Calculated properties

* Nb6ZnBi2 in #189: PET-MAD-S 1.6 (machine-learned potential) lowest optical phonon at the zone centre (negative if imaginary) 55.00 cm⁻¹